| Compound | Symmetry | Method | Result |
|---|---|---|---|
| BaMn2AsP | I4mm, no. 107 | DFT (r2SCAN) | mean on site force constant (Ba) 47 N/m; mean on site force constant (Mn) 116 N/m; mean on site force constant (As) 118 N/m; mean on site force constant (P) 115 N/m |
| SrMgH4 | Cmc21, no. 36 | DFT (r2SCAN) | mean on site force constant (Sr) 89 N/m; mean on site force constant (Mg) 126 N/m; mean on site force constant (H) 54 N/m |